Simulation summary

BaHf(BO₃)₂ (space group R3̄); r2SCAN; density 5.53 g/cm^3; decomposition energy (negative if stable) -34 meV per atom; E_coh 6.99 eV per atom
Sr₄SiTeS (space group I2₁2₁2₁); r²SCAN+rVV10; density 4.08 g/cm^3; decomposition energy (negative if stable) 102 meV per atom; E_coh 3.99 eV per atom
In₂(CN₂)₃ (space group C2/m); r²SCAN+rVV10; density 3.83 g/cm^3; decomposition energy (negative if stable) 21 meV per atom; E_coh 5.25 eV per atom
HgSb₂ (space group P3̄m1); r²SCAN+rVV10; density 8.61 g/cm^3; decomposition energy (negative if stable) 41 meV per atom; E_coh 2.07 eV per atom; DOS at E_F 0.32 per eV per atom